Computed values

| crystal | symmetry | method | DOS(EF) (with SOC) [per eV per atom] |
|---|---|---|---|
| tetragonal La3Cu2AmO8 | P4mm, tetragonal | r2SCAN | 0.22 |